| formula | symmetry | functional | remark | result |
|---|---|---|---|---|
| C10H13ClN2O4S | C2/m | r2SCAN with spin–orbit coupling | - | spin splitting of the valence band 0.00 meV; k-linear spin-splitting coefficient of the valence band 0.00 eV Å; spin-orbit-induced spin splitting in the conduction band 0.00 meV; spin-splitting coefficient α_CB 0.00 eV Å |
| Na3Bi2VSe6 | C2/m | r2SCAN+rVV10 | - | effective mass of electrons 2.10 m_0 |
| Y2Pt4CuSb3 | P-4m2 | DFT-r2SCAN | - | DOS at E_F with SOC 0.44 per eV per atom |
| Ca4Ni13C4 | Cmmm | DFT-r2SCAN | - | enthalpy of formation -0.13 eV/atom |
| InAl2CrS6 | C2/c | r2SCAN shifted to the HSE06 gap | - | calculated excess of the optical onset over the energy gap 0.23 eV; E_onset (direct absorption, α = 10/μm) 2.97 eV; direct-transition absorption coefficient α(589 nm) 0.00 per μm; ideal solar cell efficiency for a 0.5 μm thick absorber with direct absorption only 14.0 % |
| KRh(SO4)2 | C2/m | DFT-r2SCAN | - | mean atoms-in-molecules (AIM) basin volume for K 19.9 Å^3; mean atoms-in-molecules (AIM) basin volume for Rh 11.7 Å^3; mean atoms-in-molecules (AIM) basin volume for S 3.6 Å^3; mean atoms-in-molecules (AIM) basin volume for O 14.8 Å^3 |
| Ag2MgGeTe4 | I-42m | r2SCAN+rVV10 | - | m_h (∥ ab) 0.51 m_0; hole effective mass along the c axis 0.55 m_0 |
| V4Fe5Al | P4/mmm | DFT-r2SCAN | - | shortest V–Fe distance 2.44 Å; shortest Fe–Al distance 2.55 Å |
| SrCuNb2O6F | I-4m2 | r2SCAN shifted to the HSE06 gap | - | calculated excess of the optical onset over the energy gap 1.76 eV; E_onset (direct absorption, α = 10/μm) 3.31 eV; direct-transition absorption coefficient α(589 nm) 0.15 per μm; ideal solar cell efficiency for a 0.5 μm thick absorber with direct absorption only 5.1 % |
| BaMg2Ag | Cmcm | DFT-r2SCAN | - | plasma energy ħω_p 3.56 eV; √⟨v_F²⟩ 4.85 ×10⁵ m/s; λ × ρ_0 21.1 ×10⁻¹⁶ Ω m²; lowest free-carrier plasma energy 2.34 eV; maximum plasma energy ħω_p 4.26 eV; ρ × λ (best axis) 14.7 ×10⁻¹⁶ Ω m² |
| CsNaSiS3 | P-1 | r2SCAN+rVV10 | - | effective mass m_n* for electrons 26° away from [10−1] 1.1 m_0; effective mass m_n* for electrons 4° away from [111] 2.8 m_0; effective mass m_n* for electrons 17° away from [01−1] 4.7 m_0 |
| LaZr4Zn5 | P4/mmm | DFT-r2SCAN | - | mean atomic volume 19.7 Å³/atom |
| Rb3PaSe8 | I-42m | r2SCAN+rVV10 | - | mean Bader charge on rubidium atoms 0.83 e; mean Bader charge on protactinium atoms 2.12 e; mean Bader charge on selenium atoms -0.58 e |
| AgAuSe2 | P21/c | DFT-r2SCAN | - | mean atoms-in-molecules (AIM) basin volume for Ag 21.4 Å^3; mean atoms-in-molecules (AIM) basin volume for Au 22.3 Å^3; mean atoms-in-molecules (AIM) basin volume for Se 24.0 Å^3 |
| KLiBr2 | Cmcm | r2SCAN+rVV10 | - | energy separation ΔE to the next valence band 0.10 eV |
| Hf2NiSi2 | C2/m | DFT-HSE06 | - | calculated energy gap 0.00 eV |
| Pd4TlSb2As | Imm2 | DFT-r2SCAN | - | E_F-referenced center of mass of the occupied As 4p partial DOS -3.92 eV |
| PbCuMn2Cl8 | Cmmm | DFT-HSE06 | - | calculated energy gap 1.62 eV |
| MgZn4Ga2 | P-1 | DFT-r2SCAN | - | imaginary part of the interband dielectric function at 0.5 eV 72; imaginary part of the interband dielectric function at 0.75 eV 91; imaginary part of the interband dielectric function at 1 eV 69; imaginary part of the interband dielectric function at 1.25 eV 53; imaginary part of the interband dielectric function at 1.5 eV 57; imaginary part of the interband dielectric function at 2 eV 36 |
| TlCeZnTe3 | Cmcm | r2SCAN+rVV10 shifted to the HSE06 gap | - | index of refraction for a-polarized light (589 nm) 3.03; refractive index along the b axis at 589 nm 2.89; refractive index n in the crystallographic c direction at λ = 589 nm 2.91 |
| Ag2TaSe4 | P-42m | r2SCAN+rVV10 | - | reflectance dip wavelength 740 nm; minimum reflectance of the dip 12 % |
| Ca4CdSe5 | R-3m | r2SCAN+rVV10 shifted to the HSE06 gap | - | E_onset (direct absorption, α = 1/μm) 3.31 eV; calculated excess of the optical onset over the energy gap 0.26 eV; E_onset (direct absorption, α = 10/μm) 3.86 eV; direct-transition absorption coefficient α(589 nm) 0.00 per μm; ideal solar cell efficiency for a 0.5 μm thick absorber with direct absorption only 2.0 % |
| Nb5H4 | I4/m | DFT-r2SCAN | - | plasma energy ħω_p 4.12 eV; √⟨v_F²⟩ 6.08 ×10⁵ m/s; λ × ρ_0 19.6 ×10⁻¹⁶ Ω m²; lowest free-carrier plasma energy 4.07 eV; maximum plasma energy ħω_p 4.14 eV; ρ × λ (best axis) 19.4 ×10⁻¹⁶ Ω m² |
| BaAuZn2P | I4mm | DFT-r2SCAN | - | imaginary part of the interband dielectric function at 0.5 eV 11; imaginary part of the interband dielectric function at 0.75 eV 10; imaginary part of the interband dielectric function at 1 eV 7.9; imaginary part of the interband dielectric function at 1.25 eV 6.2; imaginary part of the interband dielectric function at 1.5 eV 11; imaginary part of the interband dielectric function at 2 eV 16 |
| MnZr5N6 | C2/m | DFT-r2SCAN | - | shear modulus 151 GPa; Young's modulus of elasticity 375 GPa; transverse contraction ratio 0.25; density 6.93 g/cm3; bulk modulus B 246 GPa; universal anisotropy index A^U 0.08 |
| ZrV3O9 | Cc | r2SCAN+U | - | principal component of the electric field gradient at the zirconium site -1.70 ×10²¹ V/m²; zirconium electric field gradient (EFG) asymmetry parameter 0.48; Zr quadrupolar coupling magnitude 7.24 MHz; highest zero-field quadrupole resonance frequency of the Zr nuclei 2.08 MHz |
| CdPdH2F8 | C2/m | r2SCAN+rVV10 shifted to the HSE06 gap | - | long-wavelength limit of the optical refractive index n_∞ 1.62; high-frequency dielectric constant ε_∞ 2.64; 589 nm refractive index 1.65; static electronic birefringence 0.126; birefringence value (Δn) at λ = 589 nm 0.134; V-number 33 |
| Ba2PdCuN | P4/mmm | DFT-r2SCAN | - | enthalpy of formation -0.44 eV/atom |
| CsGeBr2F | Cm | r2SCAN+rVV10 shifted to the HSE06 gap | - | long-wavelength limit of the optical refractive index n_∞ 2.01; high-frequency dielectric constant ε_∞ 4.05; 589 nm refractive index 2.19; static electronic birefringence 0.455; birefringence value (Δn) at λ = 589 nm 0.660; E_onset (direct absorption, α = 1/μm) 2.62 eV |
| MnAuSb2 | Pm | DFT-HSE06 | - | calculated energy gap 0.00 eV |
| Li2CuCo2O6 | C2/m | r2SCAN+U | One compound that might be among its lowest competing phases, Cu5Co19O32 (structure by analogy, space group R3m, with 56 atoms in its primitive cell), went uncalculated, so the energy above the hull may be too low | hull distance 58 meV per atom |
| NaLiUSe3 | C2/m | DFT-r2SCAN | - | μ_0M_s 0.16 T; degree of spin polarisation at the Fermi energy 100 % |